[HSE06] Ir3CoSi2 [Pmc2_1], neutral Co-on-Ir antisite defect (CoIr) (next to 8 Ir and 5 Si), 24-atom host supercell: D(E) averaged from about 0.4 eV below to about 0.4 eV above EF = 0.274 states/eV per atom, spin polarisation in the vicinity of the Fermi level = 4.32 %, net μ_spin per cell = 9.213 μ_B, largest local spin magnetic moment μ_spin = 2.133 μ_B
[AM05] (001) Au2Ag8In surface [C2/m], 12.5 Å thick: D(E) averaged from about 0.2 eV below to about 0.2 eV above EF = 0.265 states/eV per atom
[SevenNet-l3i5 (machine-learned potential)] Ti3Co2Cu3 [P-62m] (remark: doubtful: it relaxed to a cell whose proportions differ from the given one's by over 8%): Voigt–Reuss–Hill shear modulus = 49.43 GPa, Young's modulus E in the Hill approximation = 133.3 GPa, single-crystal elastic constant C11 = 220.0 GPa, single-crystal elastic constant C12 = 119.8 GPa, single-crystal elastic constant C13 = 116.1 GPa, single-crystal elastic constant C33 = 178.8 GPa
[LDA] Ag4Cu [C2/m], neutral N in an interstitial position (N(i)), in the copper-rich limit, using a cell of 30 atoms (remark: doubtful: it includes the strain energy of another functional's geometry): defect formation enthalpy ΔHf = 1.09 eV
[HLE16] Rb2NiSb2, (100)-oriented film, roughly 7 angstroms thick, using the ordered phase's crystallographic axes, outermost antimony atoms replaced by phosphorus: electron affinity χ = 1.32 eV
[PET-MAD-S 1.6 (machine-learned potential)] MgTl2SnS4 [I-42m], neutral vacancy on the Sn sublattice (VSn), 32-atom host supercell, chemical potentials taken from the elemental phases (remark: doubtful: the cell's symmetry or starting geometry may have kept it from a lower structure): defect formation enthalpy ΔHf = 6.07 eV
[r2SCAN] manganese selenide [I-4m2], neutral interstitial Se (Se(i)), 32-atom host supercell: calculated widest band gap in the vicinity of the Fermi level = 0.677 eV, calculated HOMO-LUMO energy gap ΔEHL = 0.000 eV [experiment: undoped MnSe (NaCl type, Fm-3m): band gap = 2.5 eV]
[HSE06] Ag2InAsTe4 [I-4], Bi substituting for As, 1 in 4: calculated widest band gap in the vicinity of the Fermi level = 1.189 eV, calculated HOMO-LUMO energy gap ΔEHL = 1.189 eV
[r2SCAN+rVV10] sulfur trioxide [P2_1/c], Fe substitutional on S (FeS), 1 out of 8 (remark: doubtful): substitution energy E_sub = 1.94 eV
[PBEsol] Rh2NiGa3 [P4/mmm], neutral vacancy on the Ni sublattice (VNi), 24-atom host supercell, chemical potentials taken from the elemental phases: defect formation enthalpy ΔHf = 0.48 eV
[HSE06] Zr3NO [R-3]: calculated bandgap energy = 0.00 eV
[HSE06] LiF2H [P6_3/mmc], neutral interstitial H (H(i)), 32-atom host supercell, chemical potentials taken from the elemental phases (remark: doubtful: it includes the strain energy of another functional's geometry): defect formation enthalpy ΔHf = 3.24 eV